Simulation summary

Calculations on gaseous NS (name: nitrogen monosulfide) with r²SCAN-D4//ωB97X-D3(BJ) (remark: this method's mean absolute error is over its lab check's limit) yield an adiabatic electron affinity (EA_a) of 1.45 eV. Calculations on the gas-phase ligand exchange HfF4 + TiCl4 → HfClF3 + TiCl3F with r²SCAN-D4//ωB97X-D3(BJ) (remark: not checked against measurements) yield a H(products) − H(reactants) at 298 K of -3.5 kJ/mol. With HSE06 on r²SCAN geometries, we obtain for an O atom (bonded to 3 In at 2.03 to 2.09 Å) in amorphous In$_{2}$O$_{3}$ (defect-free, melt-quenched sample 3) (remark: such values missed their lab check; a learned potential made the glass) a ¹⁷O NMR quadrupolar coupling parameter C_Q of 6.21 MHz. With ωB97M-V//ωB97X-D3(BJ), we obtain for gaseous Bi(SiH3) (name: (silyl)bismuth) a weight of Bi-centered 6p orbitals in the relaxed anion's excess-electron orbital of 92 %, a weight of H-centered 1s orbitals in the relaxed anion's excess-electron orbital of 4 % and an RMS orbital radius of the additional electron in the relaxed negative ion of 2.1 Å. With DFT-HSE06, we obtain for interstitial Hf in monoclinic HfO2 [P21/c] (charge +1, spin 1/2, about C1 symmetry, nucleus: Hf with 7 O at 2.11 to 2.47 Å and 2 Hf at 2.56 to 2.72 Å, part of the defect and with the most spin) a site spin magnetisation (Voronoi-cell integration) of 0.346 electrons, a N$_{s}$↑ − N$_{s}$↓ in the atom's PAW sphere of 0.006 electrons, a l = 1 component of the spin population in the atom's PAW sphere of 0.010 electrons and a d-orbital spin population in the atom's PAW sphere of 0.252 electrons. Calculations on a C atom (in C8H10O2Ru; bonded to 3 H and C; one of 2 alike) of the adsorbed product of the step Ru(dmbd)(CO)3 → Ru(dmbd)(CO)2* + CO* (dmbd = 2,3-dimethylbutadiene) on adsorbate-free Ru (0001) facet (surface coverage 0.99 nm⁻²) with r²SCAN ΔSCF on r²SCAN+rVV10 geometries (remark: its lab check passed, but had no case like this; the product may have lower forms; a charge-transfer final state, so the main line may lie higher) yield a C 1s core-electron binding energy (CEBE) from E$_{F}$ on a scale anchored to one measured line of 284.53 eV. Calculations on a substitutional copper atom (CuC) in cubic diamond (C) (charge 0, spin 3/2, about Td symmetry, nucleus: Cu with 4 C at 1.79 Å, part of the defect and with the most spin) with DFT-HSE06 yield a site spin magnetisation (Voronoi-cell integration) of 0.714 electrons, a N$_{s}$↑ − N$_{s}$↓ in the atom's PAW sphere of -0.011 electrons, a l = 1 component of the spin population in the atom's PAW sphere of 0.226 electrons and a d-orbital spin population in the atom's PAW sphere of 0.425 electrons. With scalar-relativistic ωB97M-V, we obtain for a neutral Y atom interacting with a neutral Lu atom in vacuum (spin treatment: unrestricted, state: lowest found) (remark: unlike r2SCAN's) a twice the total spin projection (2S_z) at 1.2 Å of 4, a twice the total spin projection (2S_z) at 1.8 Å of 0.00, a twice the total spin projection (2S_z) at 2.2 Å of 0.00 and a twice the total spin projection (2S_z) at 2.4 Å of 2. Calculations on the reaction RhCp(CO)2* + O* → Rh(cyclo[CCHCHCHCH])(CO)2* + OH* on Rh(111) with harmonic transition-state theory on rev-vdW-DF2 (remark: this method missed its lab check on barriers; a ligand is bound by another atom than usual) yield a log10 of the site-normalized backward rate constant in s⁻¹ at unit coverages, 300 °C of 0.0. Calculations on a hydrogen interstitial (H$_{\mathrm{i}}$) in Si (lowest-energy state along the hop path) with DFT-HSE06 (remark: the same calculation in r2SCAN missed its lab check) yield a lowest eigenvalue of the elastic dipole tensor in charge state +1, with the Fermi level at the VBM (positive for lattice expansion) of 4.2 eV, a P$_{2}$ (principal elastic dipole components ordered P$_{1}$ ≤ P$_{2}$ ≤ P$_{3}$, positive = expansive), q = +1, E$_{F}$ = E$_{VBM}$ of 4.2 eV and a highest principal component of the elastic dipole tensor, P$_{max}$ (charge state +1, Fermi level at the valence band maximum, positive for expansion of the host) of 8.7 eV. With LAK ΔSCF on r²SCAN geometries, we obtain for an O atom (neighbours In at 2.15 Å (which has 5 O), In at 2.17 Å (4 O), In at 2.24 Å (5 O), In at 2.43 Å (7 O); 2.84 Å from the defect) at an O vacancy holding two H (charge 0; as two H on metals; the missing O was bonded to 3 In; nearest metals In at 2.0 Å, In at 2.2 Å, In at 2.5 Å, Zn at 2.6 Å and In at 3.6 Å) in amorphous InGaZnO_x (In/Ga/Zn molar ratio 3/1/1) (remark: not checked against measurements; a learned potential made the glass) a ΔBE(O 1s) relative to the O mean in the defect-free film of 0.11 eV. Calculations on the gas-phase dissociative electron attachment e⁻ + LaH(OMe)2 → La(OMe)2 + H⁻ with CCSD(T)//ωB97X-D3(BJ) (remark: not checked against measurements) yield a 0 K thermochemical threshold energy of 2.03 eV. Calculations on a Ga atom (bonded to 4 O at 1.81 to 1.90 Å) in low-density a-InGaZnO$_{4}$ (ρ = 5.24 g/cm³) (defect-free, melt-quenched sample 6) with DFT-r2SCAN (remark: such values missed their lab check; a learned potential made the glass) yield a ⁷¹Ga quadrupole coupling C_Q (eQV_zz/h) of -15.4 MHz and an electric field gradient asymmetry parameter of 0.16. Calculations on Cu(110) under 3% of biaxial tension with r²SCAN+rVV10 yield a first moment of the d-projected DOS of top-layer Cu, relative to the Fermi level of -2.35 eV. Calculations on 2L WS$_{2}$ (3R, AbA/BcB) (site order: bottom to top, uppercase = anion) with rev-vdW-DF2 (remark: not checked against measurements) yield a VB edge position relative to E$_{vac}$ on the upper side of -5.585 eV and a vacuum-aligned CBM (top-side vacuum reference) of -4.164 eV. With RPBE, we obtain for Al substituting for Sc at the Σ11 (113)[1-10] symmetric tilt grain boundary in L12 Al3Sc (one antisite atom per 1.11 nm²) (remark: not checked against measurements) an embrittling potency per antisite atom in the Rice-Wang model, in the sign convention negative = embrittler and positive = cohesion enhancer, for the most stable site on either fracture surface of -0.17 eV. With HSE06 on r²SCAN+rVV10 geometries, we obtain for monolayer PtS$_{2}$ supported on a monolayer of polar α-phase In$_{2}$Se$_{3}$ (2×2 on √3×√3 R30°, polar layer lattice-matched by strain and polarized toward PtS$_{2}$, contact on its tetrahedral side) (remark: not checked against measurements) a theoretical bandgap of 1.32 eV. With RPBE, we obtain for the bcc Mo(110) / 4 atomic planes of bcc Ta(110) / hcp Ru(0001) junction (films in order from the bottom, supercell of 5/5/6 surface cells, strained ≤ 2.6% to match, close-packed rows of each film at 0° then 19° to those of the film below) (remark: the same calculation in r2SCAN missed its lab check; an idealized interface) a work of adhesion (between the lower Mo and the Ta) of 5.25 J/m² and an adhesion energy of the Ta/upper Ru interface of 4.36 J m-2. With DFT-r2SCAN, we obtain for a free-standing 0.59 nm thick (101) film of MoSi$_{2}$ [I4/mmm] (6 atomic layers thick, terminated on each side by Si 0.99 Å above the next Mo plane before relaxation, ordered top-side O adsorption at 7.4×10¹⁴ atoms/cm²) a density of states at the Fermi energy per conductor atom of 0.718 states/(eV atom). Calculations on F⁻ attack on a SiF$_{3}$-OSiF$_{3}$ cluster representing SiO$_{2}$ with Si–O bond rupture in aqueous medium (3 extra explicit H2O, [etchant] = 1 M, associative pathway) with ωB97M-V/SMD//B3LYP-D4 (remark: this method missed its lab check; no saddle was found, so a constrained structure stands in for it) yield a relative electronic energy of TS1 (Si–F bond forming, separated reactants = 0) of -20.7 kJ/mol. With PBEsol on r²SCAN geometries, we obtain for aluminum diffusing by the vacancy mechanism in MoP [P$\bar{6}$m2] (Mo-site substitutional–vacancy pair, vacancy also on the Mo site) (remark: the same calculation in r2SCAN missed its lab check; a structure wasn't relaxed in its final electronic state; a saddle isn't fully relaxed) a Q at fixed vacancy concentration of 3.81 eV. With PBE0-D3(BJ)//ωB97X-D3(BJ), we obtain for the gas-phase dissociation SiH2FBr → SiHFBr + H (remark: not checked against measurements) a 0 K bond dissociation energy of 3.72 eV. With PBEsol (partly with r²SCAN force constants) + T-matrix and Boltzmann transport, we obtain for interstitial Fe in 4H-SiC [P63mc] (4H polytype, charge -2, no free-carrier scattering, 1e20 defects/cm³) (remark: the same calculation in r2SCAN missed its lab check on dopants that give free carriers; the defect's scattering is probably a little low; from a small supercell, whose images affect the defect strongly) an in-plane (⊥ c) lattice thermal conductivity at 300 K of 192 W m⁻¹ K⁻¹ and a phonon thermal conductivity parallel to the c-axis at T = 300 K of 172 W m⁻¹ K⁻¹. With ωB97M-V/SMD//B3LYP-D4, we obtain for the aqueous cleavage of the Si-N bond of SiF3-NHSiH3 (a cluster model of silicon nitride) by acid hydrolysis with H3O⁺ (3 further explicit waters, etchant at 1 mol/L, associative path) (remark: this method missed its lab check; probably too high, as the hydronium must stay beside the bond) a Gibbs energy change ΔG for forming the prereaction complex from the separated reactants at 25 °C of 36.1 kJ/mol, a free energy of the Si–O bond-forming transition state TS1 relative to the isolated reactants at 25 °C of 52.3 kJ/mol, a relative free energy ΔG of the adduct IM1 at 25 °C (separated reactants taken as zero) of 46.3 kJ/mol, a G(TS2, 2 H transfers) − G(separated reactants) at 25 °C of 52.9 kJ/mol and a free energy of the product complex with respect to the isolated reactants at 25 °C of -22.4 kJ/mol.